{"formula": "YAl2N3", "sg": "Cmc21, orthorhombic", "xc": "r²SCAN+rVV10", "theoretical bandgap [eV]": 2.7}
{"formula": "ZrPtSi2", "sg": "Pmc21, orthorhombic", "case": "(010) surface plane, 6.9 Å film", "xc": "PBEsol", "mean nearest-neighbour (NN) spacing [Å]": 2.506, "height difference between the highest and lowest nuclei in the film [Å]": 5.886, "minimum distance between any two atoms [Å]": 2.466}
{"formula": "WMo3S3Se5", "sg": "P3m1, trigonal", "case": "neutral point defect v_S (site 1 of 3), 36-atom cell", "xc": "PBE+D3(BJ)", "mean outward displacement of first-shell atoms from the defect site [Å]": 0.008, "maximum change in position of a host atom [Å]": 0.092}
{"formula": "GaAl2N3", "sg": "P3m1", "case": "neutral N vacancy (site 1 of 6), 48-atom cell", "xc": "PBE", "remark": "doubtful", "net μ_spin per cell [Bohr magnetons]": 0.125, "maximum local spin moment [Bohr magnetons]": 0.017}
{"formula": "Pb2CdS2Se", "sg": "P-3m1", "case": "(10-10) surface, 10.7 Å film", "xc": "PW91", "electron affinity [eV]": 4.3}
{"formula": "GeSe2", "sg": "P-3m1", "case": "sheet, 1 layer", "xc": "r2SCAN", "remark": "doubtful: the gap is so narrow that the bands may be crossed or inverted", "theoretical bandgap [eV]": 0.1, "experiment": "bulk GeSe2 (amorphous): optical gap = 2.2 eV (optical absorption)"}
{"formula": "CdHgZnTe3", "sg": "Imm2, orthorhombic", "xc": "PBEsol", "bulk modulus B [GPa]": 44}
{"formula": "TaCr2", "sg": "P63/mmc, hexagonal", "case": "neutral point defect v_Cr (site 1 of 2), 36-atom cell", "xc": "PBEsol", "DOS within ~0.4 eV of E_F [states/eV per atom]": 0.974}
{"formula": "η2-AlCu", "sg": "C2/m", "case": "(100) surface, 18.7 Å film", "xc": "PBEsol", "surface energy γ [J/m²]": 1.6}
{"formula": "TiCoNiSi6", "sg": "I4mm, tetragonal", "case": "(100) surface plane, 7.2 Å film", "xc": "PBE", "DOS within ~0.2 eV of E_F [states/eV per atom]": 0.413}
{"formula": "Li3In", "sg": "I4/mmm", "case": "(100) surface, 4.2 Å film", "xc": "r2SCAN", "DOS within ~0.2 eV of E_F [states/eV per atom]": 0.443}
{"formula": "NbBiCl", "sg": "P3m1, trigonal", "case": "sheet, 3 layers", "xc": "rev-vdW-DF2", "cleavage energy [J/m²]": 0.3}
{"formula": "VMo3N4", "sg": "P-3m1, trigonal", "xc": "RPBE", "DOS within ~0.4 eV of E_F [states/eV per atom]": 0.421}
{"formula": "SrPd2Ge2", "sg": "I4/mmm, tetragonal", "case": "(100) surface plane, 6.5 Å film", "xc": "r2SCAN", "mean nearest-neighbour (NN) spacing [Å]": 2.623, "height difference between the highest and lowest nuclei in the film [Å]": 4.499, "minimum distance between any two atoms [Å]": 2.423}
{"formula": "Sn4SSe7", "case": "sheet", "xc": "r2SCAN", "remark": "doubtful", "electron affinity [eV]": 5.4}
{"formula": "KNaLi2Se2", "sg": "P4mm, tetragonal", "case": "point defect Sb_Se (site 1 of 2), 1 in 8", "xc": "MACE-MPA-0 (machine-learned potential)", "substitution energy [eV]": 2.7}
{"formula": "WSSe", "case": "sheet", "xc": "HSE06", "theoretical widest band gap in the vicinity of the Fermi level [eV]": 2.131, "theoretical E_LUMO − E_HOMO [eV]": 2.131}
{"formula": "Cs3BrI2", "sg": "Cmmm, orthorhombic", "case": "(100) surface plane, 15.7 Å film", "xc": "PBE+D3(BJ)", "electron affinity [eV]": 0.9}
{"formula": "roquesite (CuInS2)", "case": "(110) surface plane, 5.9 Å film", "xc": "PBE", "electron affinity [eV]": 4.3, "experiment": "CuInS2 (chalcopyrite, I-42d): electron affinity = 4.04 eV"}
{"formula": "rutile GeO2", "sg": "P42/mnm, tetragonal", "case": "neutral point defect v_O, 24-atom cell", "xc": "mBJ", "theoretical widest band gap in the vicinity of the Fermi level [eV]": 2.611, "theoretical E_LUMO − E_HOMO [eV]": 2.611, "experiment": "undoped GeO2 (rutile, P42/mnm): band gap = 4.68 eV"}
{"formula": "Mg4S3Te", "sg": "P3m1, trigonal", "case": "point defect Sb_Te, 1 in 4", "xc": "LAK", "remark": "doubtful: the moment doesn't fit the electron count, so bands are partly filled on this k-mesh", "net μ_spin per cell [Bohr magnetons]": 0.778, "maximum local spin moment [Bohr magnetons]": 0.224}
{"formula": "Ge3Si3N8", "sg": "P-6", "xc": "HSE06@PBE", "theoretical widest band gap in the vicinity of the Fermi level [eV]": 4.514, "theoretical E_LUMO − E_HOMO [eV]": 4.514}
{"formula": "2H-MoS2", "case": "neutral point defect v_Mo, under +1.5% of biaxial strain in the (0001) plane, 24-atom cell, S-rich", "xc": "PBE+D3(BJ)", "E_f [eV]": 3.9}
{"formula": "Sc2TiSiO7", "sg": "Cm", "case": "(010) surface, 8.6 Å film", "xc": "SevenNet-l3i5 (machine-learned potential)", "surface energy γ [J/m²]": 1.2}
{"formula": "MoO3", "sg": "Cmcm, orthorhombic", "xc": "PET-OMAD-S (machine-learned potential)", "VRH shear modulus G [GPa]": 48.12, "E_Hill [GPa]": 125.9, "Poisson's ratio (Voigt–Reuss–Hill average)": 0.308, "polycrystalline longitudinal elastic wave velocity v_l [km s⁻¹]": 6.404, "transverse wave speed c_T in a polycrystalline solid [km s⁻¹]": 3.370, "θ_D from the mean sound velocity [K]": 464.4, "experiment": "MoO3 (Pnma): Debye temperature = 340 K (calorimetric, specific heat)"}
{"formula": "Ta2MoReS8", "sg": "Cm", "case": "sheet, 1 layer", "xc": "r²SCAN+rVV10", "E_vac − E_F [eV]": 5.6}
{"formula": "TiS2", "sg": "P-3m1, trigonal", "case": "sheet, 2 layers", "xc": "LDA", "cleavage energy [J/m²]": 0.4}
{"formula": "MgZnO2", "sg": "C2/m, monoclinic", "case": "(010) surface plane, 4.5 Å film", "xc": "PBEsol", "electron affinity [eV]": 4.3}
{"formula": "monoclinic ZrO2", "sg": "P21/c", "case": "(100) surface, 5.1 Å film", "xc": "PBE", "remark": "doubtful: it includes the strain energy of another functional's geometry", "surface energy γ [J/m²]": 1.3, "experiment": "ZrO2 (monoclinic, P21/c): mean surface energy = 2.9 J/m² (surface enthalpy, hydrated surface, averaged over facets, calorimetry on nanoparticles)"}
{"formula": "Al2MgO4 spinel", "xc": "MACE-MPA-0 (machine-learned potential)", "heat of formation [eV per atom]": -3.1, "experiment": "formation enthalpy = -2288 kJ/mol (spinel, 298 K)"}
{"formula": "W2HfMoS4Se4", "sg": "Pm, monoclinic", "case": "sheet, 1 layer", "xc": "LDA", "DOS within ~0.2 eV of E_F [states/eV per atom]": 0.400}
{"formula": "Mn2Pt3Ni3", "sg": "P4mm", "case": "neutral Ni-on-Pt antisite (next to 4 Mn, 4 Ni and 4 Pt), 32-atom cell", "xc": "PBEsol", "DOS within ~0.4 eV of E_F [states/eV per atom]": 0.929, "spin polarisation near the Fermi level [%]": 11.35, "net μ_spin per cell [Bohr magnetons]": 37.37, "maximum local spin moment [Bohr magnetons]": 3.391}